Computed values

compound  symmetry  case  functional  remark  result
Sn4BiAsP  P2_1/m  -  DFT-r2SCAN  -  average volume per atom 26.6 A^3/atom
Hf3Zr4N7  R3  O substituting for N (site 2 of 3), 1 in 14  OFR2  doubtful: it includes the strain energy of another functional's geometry  energy of substitution -1.10 eV
yttrium germanide Y5Ge6  Cmmm  substitutional Sb on the Ge site (9-fold site), substituted fraction x = 1/18  DFT-PBEsol  -  energy of substitution 0.21 eV
Ni-Pt-Cu compound NiPtCu12  P-1  -  DFT-HSE06  -  computed band gap 0.00 eV
WN2 (tungsten dinitride)  P6_422  (10-11) facet, 7.9 Å thick film  HISS  doubtful: it includes the strain energy of another functional's geometry  surface energy 1.73 J/m^2
ferroelectric lithium tantalate  R3c  substitutional Sc on the Li site, substituted fraction x = 1/8  DFT-r2SCAN  -  unit cell dimension a 5.188 Å; unit-cell parameter c 13.87 Å; mean dopant–neighbour distance over the 6 closest atoms 2.138 Å; relative change in volume per atom 2.526 %
cesium rubidium copper phosphide Cs3RbCu2P2  Pm  -  DFT-HSE06  -  unit cell dimension a 6.383 Å; b lattice parameter 6.309 Å; unit-cell parameter c 6.945 Å
MoWB  P4/mbm  -  DFT-PBEsol  -  average volume per atom 12.0 A^3/atom